| crystal | symmetry | system | functional | vacancy-induced change in total magnetic moment [Bohr magnetons] |
|---|---|---|---|---|
| cubic BaFeO3 | Pm-3m, #221 | neutral vacant oxygen site | r2SCAN | 1.99 |
| ordered Li2Hf0.5Ti0.5O3 | C2, #5 | neutral vacant oxygen site | r2SCAN+U | 2 |
| MgSc2Se4 spinel | - | neutral vacant selenium site | r2SCAN+rVV10 | 0.00 |
| Co3Ni4Ga5 | P-3m1, #164 | neutral vacant cobalt site | r2SCAN | -1.87 |